PBEsol gives monoclinic In<sub>3</sub>PAsSb (Pm) (-1.2% axial strain in the [100] direction) a reflectance at 589 nm of 40.56 %, a refractive index at 589 nm of 3.890, a refractive index at 193 nm of 0.869 and an extinction coefficient at 193 nm of 2.230.
LDA predicts that tetragonal Au<sub>5</sub>AgP (gold silver phosphide) (P4/mmm) has a reflectance at 589 nm of 65.42 %, a refractive index at 589 nm of 1.843, an extinction coefficient at 589 nm of 3.639, a refractive index at 193 nm of 1.454 and an extinction coefficient at 193 nm of 1.659.
G0W0+BSE gives Ca2ZrTiO6 (P4/mmm) a reflectance at 589 nm of 14.27 % and a refractive index at 589 nm of 2.214.
MS-PBEl predicts that TlAlPAs (I41md) has a reflectance at 589 nm of 56.98 %, a refractive index at 589 nm of 3.068, an extinction coefficient at 589 nm of 3.461, a refractive index at 193 nm of 1.248 and an extinction coefficient at 193 nm of 2.464.
Experiment gives SiC (P63mc) a refractive index of 2.6 (6H, visible range). HSE06+BSE gives 6H-SiC (P6<sub>3</sub>mc) a reflectance at 589 nm of 20.95 % and a refractive index at 589 nm of 2.688.
PBEsol predicts that CuAsN2 (P1) has a reflectance at 589 nm of 24.59 %, a refractive index at 589 nm of 2.306, an extinction coefficient at 589 nm of 1.141, a refractive index at 193 nm of 2.090 and an extinction coefficient at 193 nm of 1.476.
rev-vdW-DF2 predicts that trigonal Ta<sub>2</sub>MoS<sub>2</sub>Se<sub>4</sub> (P3m1) has a reflectance at 589 nm of 38.15 %, a refractive index at 589 nm of 3.963, an extinction coefficient at 589 nm of 0.999, a refractive index at 193 nm of 1.675 and an extinction coefficient at 193 nm of 2.204.
SCAN predicts that antiperovskite Co<sub>4</sub>N has a reflectance at 589 nm of 51.30 %, a refractive index at 589 nm of 3.066, an extinction coefficient at 589 nm of 2.941, a refractive index at 193 nm of 1.650 and an extinction coefficient at 193 nm of 1.835.
r²SCAN gives EuMg2Ag4 (I4/mmm) a reflectance at 589 nm of 74.21 %, a refractive index at 589 nm of 1.276, an extinction coefficient at 589 nm of 3.822, a refractive index at 193 nm of 0.852 and an extinction coefficient at 193 nm of 1.386.
PBEsol gives monoclinic HfTa<sub>4</sub>C<sub>3</sub>N (Cm) (+0.5% axial strain in the [100] direction) a reflectance at 589 nm of 58.75 %, a refractive index at 589 nm of 3.245, an extinction coefficient at 589 nm of 3.667, a refractive index at 193 nm of 2.213 and an extinction coefficient at 193 nm of 1.937.
PBEsol gives Hf6CoGa2 (P-62m) a reflectance at 589 nm of 51.45 %, a refractive index at 589 nm of 3.519 and a refractive index at 193 nm of 1.604.
WC gives tetragonal Ta-Mo compound Ta<sub>4</sub>Mo<sub>3</sub> (I4/mmm) (+2% axial strain in the [100] direction) a reflectance at 589 nm of 56.32 %, a refractive index at 589 nm of 3.510, an extinction coefficient at 589 nm of 3.436, a refractive index at 193 nm of 0.989 and an extinction coefficient at 193 nm of 2.976.